{"compound": "TaMoS3Se", "space_group": "P3m1, no. 156", "system": "neutral Mo_S center (site 3 of 6), 36-atom cell, from the pure elements", "method": "MACE-MPA-0 (machine-learned potential)", "remark": "doubtful: it includes the strain energy of another functional's geometry", "ΔE_f [eV]": 3.40}